With r2SCAN+rVV10, we obtain for Mo(CO)6 adsorbed on Cu(100), with half a layer of Cl in fourfold hollows (c(2×2)) (1.01 nm² cell) a shortest adsorbate–surface O–Cl distance (O of the adsorbate, Cl of the surface) of 3.24 Å and a Q_Bader(adsorbate) of -0.02 e.